Q: What does GGA-PBE give for aluminium nitride?
A: The εs is 8.7.
Experimentally, AlN (P63mc) has a static permittivity of 8.7 (ceramic, 298 K, at 1 kHz).

Q: What does PBE+D3(BJ) give for Mo2V2S7Se (Pm)?
A: The DOS near EF (about ±0.4 eV) is 0.314 states/eV per atom, the spin polarization around the Fermi energy is -20.82 % and the largest single-site spin moment (m_max) is 0.685 μ_B.

Q: What does PET-OMat-S+D3(BJ) (machine-learned potential) give for trigonal ordered AlP₀.₅As₀.₅ (P3m1)?
A: The compression modulus is 80 GPa.

Q: What does PBE+D3(BJ) give for LiBiO2 (P-6m2)?
A: The frequency of the lowest Γ-point optical mode (negative values denote imaginary frequencies) is -40.49 cm⁻¹.

Q: What does r²SCAN give for Ta2NbC3 (Immm)?
A: The ρ is 12.15 g/cm^3, the mean nearest-neighbor separation is 2.229 Å, the a-axis lattice constant is 3.162 Å, the b is 4.473 Å, the c lattice constant is 9.490 Å and the mean distance d_avg of the 6 nearest atoms from the Nb site is 2.249 Å.

Task: estimate the rev-vdW-DF2 result for orthorhombic germanium carbide (Pmma).
Answer: DOS near EF (about ±0.2 eV) 0.182 states/eV per atom

Task: estimate the GGA-PBEsol result for L21 MnNi₂Si.
Answer: DOS near EF (about ±0.2 eV) 0.684 states/eV per atom, ⟨vF⟩ 3.907 10⁵ m/s, spin polarization around the Fermi energy -30.67 %, C11 201.1 GPa, C12 203.1 GPa and C44 80.71 GPa

Task: estimate the vdW-DF result for rhombohedral Ga₅BiAl₂O₁₂ (R3).
Answer: computed Eg^dir 2.702 eV